First-principles data

| compound | symmetry | method | magnetisation [T] | spin polarisation at Fermi level [%] |
|---|---|---|---|---|
| orthorhombic NiRh₅Al₆ intermetallic | Immm | r2SCAN | 0.036 | 1 |
| cubic MgNbNi₄ intermetallic | F4̄3m | r2SCAN | 0.076 | 22 |